a single Y adatom on Cu(100) by transition-state theory on PBEsol with r2SCAN+rVV10's prefactor (remark: the same calculation in r2SCAN+rVV10 missed its lab check on barriers) → site-to-site jump frequency per path along the easiest direction at 25 °C 1.7e+07 s⁻¹, site-to-site jump frequency per path along the easiest direction at 100 °C 1.7e+08 s⁻¹, site-to-site jump frequency per path along the easiest direction at 250 °C 2.5e+09 s⁻¹, site-to-site jump frequency per path along the easiest direction at 400 °C 1.1e+10 s⁻¹
Ga₂O₃ with an amorphous structure, one Ne atom, energetically preferred site in one glass model, centered 2.72 Å from the nearest atom of the unperturbed network, closest approach Ne–O at 2.78 Å, guest at rest by r2SCAN+rVV10 (remark: a learned potential made the glass) → Ne Bader charge -0.03 e, largest atomic displacement u_max (glass atoms only) 0.07 angstrom, strain energy stored in the glass 0.01 eV
ZnInGaO₄ (R3m), barium substituting for gallium by DFT-HSE06 (remark: the carriers may be the host's own; a charge may not be stable; the host's gap may be too narrow; not checked against measurements) → (+/0) donor level above the valence band 0.43 eV, (+/0) donor level below the conduction band 2.63 eV
second transition state of Al-N bond breaking during aqueous etching of AlN with H₂SO₄ (modeled by the Al(OH)₂(H₂O)-NHAl(OH)₂(H₂O) cluster), 3 further explicit waters, etchant at 1 mol/L, its parts already together, a path on which the metal first binds the new group; at this point: Al-N breaks and H transfer by ωB97M-V/SMD//B3LYP-D4 → Wiberg bond index (WBI) for the Al-N bond to the departing group 0.06, partial charge on the central Al from IAO population analysis 1.53 e, IAO charge q(N) of the leaving atom -1.10 e
otherwise clean AlN(101̄0) surface, reaction H2(g) + C2H5* → H* + C2H6(g) (exchange with a surface group; the molecule's H atom bonds to the surface group's C atom, and the rest of the molecule stays on the surface) at a surface Al atom, H on an adjacent N, 1.23 nm² surface cell by transition-state theory on ωB97M-V//r2SCAN+rVV10 (remark: not checked against measurements) → log10 of the reaction rate per free site in s⁻¹ from the gas at 1 Torr and 1100 °C 0.3, log10 of the reaction rate per free site in s⁻¹ from the gas at 1 Torr and 1350 °C 0.8, log10 of the reaction rate per free site in s⁻¹ from the gas at 1 Torr and 1600 °C 1.2
Ni (Fm-3m), (243) surface, unreconstructed, vicinal to (111) by DFT-PBEsol (remark: not checked against measurements) → γ_surf 2.64 J m-2; vs measured: Ni (Fm-3m): mean surface energy = 2.28 J/m²
GaSb (F4̄3m), Ga vacancy at the Ga-core 30° Shockley partial, Burgers vector 1/6⟨112⟩, line along ⟨110⟩, glide plane (111), core structure: glide set, with its core atoms paired along the line, one defect per 17.3 Å of line by HSE06 on r2SCAN geometries (remark: not checked against measurements; includes the potential of a charged line, which depends on the cell; an electronic state is unsure) → (0/-1) transition level above the bulk valence band maximum for the defect at the dislocation core 0.26 eV
F-covered Ag(100) at a coverage of 3.0 F atoms/nm², starting from the clean surface, removal of one surface atom as Ag(g), 1.33 nm^2 surface supercell by rev-vdW-DF2//r2SCAN+rVV10 (remark: not checked against measurements; an upper bound) → removal energy of the most easily removed site found, with surface species providing any ligands 3.08 eV
the reaction IrCp(CO)2* → IrCp(CO)* + CO* on Ir(211) precovered with 7.7 NH per nm², 1.82 nm² cell by harmonic transition-state theory on r2SCAN+rVV10//rev-vdW-DF2 (remark: the same calculation in rev-vdW-DF2 missed its lab check on clean surfaces' barriers; may be too fast, as any rise to the separated fragments isn't counted) → log10(k1/s⁻¹), forward step, T = 200 °C 10.4, log10(k1/s⁻¹), forward step, T = 300 °C 10.8, log10(k1/s⁻¹), forward step, T = 400 °C 11.2, log10 of the reactive sticking coefficient at 300 °C, neglecting site blocking by the layer 0.0
ZnSe, lithium substituting for zinc complexed with a vacant selenium site, charge -1, atom: Se with 3 Zn at 2.41 Å and 1 Li at 2.47 Å, 2.5 Å from the defect by PBEsol ΔSCF on r2SCAN geometries (remark: such values missed their lab check, which had only other elements) → Se 3d BE shift vs. pristine crystal -0.66 eV
bare (0001)-oriented β-Si₃N₄ surface, surface Si atom (bonded to 3 N, and to O of the adsorbate; 0.3 Å below the adsorbate-free surface's top heavy atom; Si-N 1.70 to 1.77 Å, Si-adsorbate O 1.69 Å) beside intact adsorbed CoCp(CO)2, 0.67 nm⁻² coverage by PBEsol ΔSCF on r2SCAN+rVV10 geometries (remark: its lab check passed, but had no case like this; the surface is metastable, as it has a lower form) → Si 2p3/2 binding energy (referenced to the vacuum level of the adsorbate-free surface, calibrated to one measured line) 107.79 eV, Si 2p3/2 chemical shift referenced to the substrate's own Si 2p3/2 line 1.06 eV
a parallel bilayer of GaSe-type InTe sliding from AbbA BccB to AbbA CaaC stacking, sites lettered from the bottom, anions in capitals by optB86b-vdW (remark: not checked against measurements; sensitive to the choice of valence shells) → interlayer cohesive energy 18.24 meV/Å², sliding barrier ΔE 25.51 meV per unit cell, interlayer slip barrier per unit interface area 1.586 meV/Å², peak interlayer shear stress τ_max 322 MPa
a free-standing (001) film of 6 cation layers cut from α-PbO2-type (Pbcn) TiO2, indexed on a 4.5 × 5.5 × 4.9 Å cell, 2×1 cell, with 5 H2O taken up on each face per 50 Å² cell by r2SCAN+rVV10 (remark: not checked against measurements) → mean cation–anion bond length in cation layer 1 (numbered from the surface, average of the two faces) 1.937 angstrom, mean cation–anion bond length in cation layer 2 (numbered from the surface, average of the two faces) 1.940 angstrom, mean cation–anion bond length in cation layer 3 (numbered from the surface, average of the two faces) 1.941 angstrom
amorphous SiO₂ with 4.1 OH groups per square nanometer, reaction O-H* + O-Si(nPr)(OMe)2* → (O)2Si(nPr)(OMe)* + MeOH (later ligand exchange; following O-H* + Si(nPr)(OMe)3 → O-Si(nPr)(OMe)2* + MeOH; the grafted Si is bonded to one O of the surface), periodic surface cell, 1.45 nm² by transition-state theory on RPBE//r2SCAN+rVV10 (remark: r2SCAN+rVV10 missed its lab check on barriers; one patch of a glass that a learned potential made) → log10[k(100 °C)/s⁻¹] -5.7, log10[k(200 °C)/s⁻¹] -2.1, log10[k(300 °C)/s⁻¹] 0.2, log10[k(400 °C)/s⁻¹] 1.8
Pd2Si (P-62m), Zn migration by the interstitial mechanism by PBEsol on r2SCAN geometries (remark: not checked against measurements; a lower path may be missing) → in-plane migration barrier, (001) plane 3.52 eV, upper bound on the barrier to 3D long-range migration, Em 3.63 eV, transition-state solution energy of Zn, highest saddle, vs. elemental bulk Zn 3.59 eV
BAs (F4̄3m), C_As at the B core of the 30° Shockley partial dislocation, Burgers vector 1/6⟨112⟩, line along ⟨110⟩, glide plane (111), core structure: glide set, with its core atoms paired along the line, one defect per 13.5 Å of line by DFT-r2SCAN (remark: this method missed its lab check in Si; the clean dislocation would itself be charged; includes the potential of a charged line, which depends on the cell) → Eb to the dislocation (q = -1, Eb > 0 attractive) 0.40 eV
a-InGaZnO (In:Ga:Zn = 10:1:1), O atom (bonded to 4 In; 2.77 Å from the defect) at an O vacancy holding two H (charge 0; as two H on metals; the missing O was bonded to 2 In and 1 Ga; nearest metals In at 1.8 Å, In at 2.1 Å, Ga at 2.9 Å, In at 3.2 Å and In at 3.5 Å) by DFT-r2SCAN (remark: such values missed their lab check; a learned potential made the glass) → NQCC C_Q for ¹⁷O -2.46 MHz, asymmetry ηQ of the quadrupole coupling tensor 0.14
La₂Si₂O₇ with an amorphous structure, reaction La-O + HBr → La-Br + H-O of one molecule with one La-O bond, at a representative 2.52 Å La–O bond, with the attacked La coordinated by 8 O, and the leaving O by 1 Si and 3 La at 96°, 113° and 125° to that bond by r2SCAN on r2SCAN+rVV10 geometries (remark: the same calculation in r2SCAN+rVV10 missed its lab check on reaction energies; a learned potential made the glass; other bonds change too; the search is unsure in glasses with a metal; the molecule falls apart with no barrier; the attacked bond doesn't fully break) → E(product) − E(empty glass) − E(free molecule) 1.04 eV
AB-type thermal ALD of Pt on the Pt(111) surface (A = Pt(CH₃)₂(cod), B = H₂), doses: 10 Pa for 2 s then 100 Pa for 10 s, with 5 s purges, cod: 1,5-cyclooctadiene by a mean-field microkinetic model on r2SCAN+rVV10//rev-vdW-DF2 (worse than guessing on published processes) (remark: this model missed its lab check; the precursor already loosens a ligand as it lands; the model has no sink for the precursor's carbon, so any that stays limits growth; no sign that the precursor is stable) → maximum ALD window temperature in a 50–400 °C scan 400 °C
Pt in place of one Ti atom 3.1 Å below the Si/Ti-terminated TiSi(210) surface, axes b < c < a by rev-vdW-DF2 (remark: this method missed its lab check on pure metals) → formation energy of substitutional Pt on the Ti site (referenced to the elemental solids) 1.50 eV, E_segr from a like site at 5.1 Å depth to this site (negative if exothermic) -0.23 eV
gaseous Co(CO)(NO)(py), name: carbonyl(nitrosyl)(pyridine)cobalt by ωB97X-D3(BJ) → Co(center)–C(ligand) distance 1.792 angstrom, shortest Co–N bond length (central atom to ligand) 1.715 angstrom, maximum centre-to-ligand Co–N distance 2.055 angstrom, minimum C-Co-N angle 112 degrees, max. bond angle C-Co-N 121 degrees, angle between two Co–N bonds 127 degrees
elementary step CH₃CH₂CH₃* + * → CH₃CHCH₃* + H* on W(110) by r2SCAN+rVV10//rev-vdW-DF2 (remark: the same calculation in rev-vdW-DF2 missed its lab check) → activation energy (Ea) relative to the adsorbed reactant state 0.59 eV, TS energy vs. gas-phase reactant 0.12 eV
amorphous In-Zn-O with In:Zn = 1:2, Zn atom (bonded to 4 O; 3.28 Å from the defect) at an O vacancy with one H 3.9 Å away (charge -1; as H on metal; the missing O was bonded to 1 In and 3 Zn; the metals nearest to the vacant site are In at 1.7 Å, Zn at 1.8 Å, In at 2.4 Å, In at 2.5 Å and Zn at 3.2 Å) by DFT-r2SCAN (remark: such values missed their lab check; a learned potential made the glass; it may ionize in a larger cell; metals trap two of the electrons, and in HSE06 such forms are almost never as stable as charge +1; includes a lasting rearrangement of the glass) → ⁶⁷Zn quadrupolar coupling constant C_Q -27.4 MHz, asymmetry ηQ of the quadrupole coupling tensor 0.68
gas-phase dissociation Ge(NH2)(dmamp) → Ge(dmamp) + NH2, dmamp: 1-dimethylamino-2-methyl-2-propoxo by ωB97M-V//ωB97X-D3(BJ) (remark: not checked against measurements) → bond dissociation energy D_0 3.52 eV